DFT results

MnCr2SnO6 (space group R3), Bi substituting for Mn, 1 in 4 / PBEsol (remark: doubtful: the moment doesn't fit the electron count, so bands are partly filled on this k-mesh) / net spin moment of the cell: 8.518 μB / largest spin moment on one atom: 4.094 μB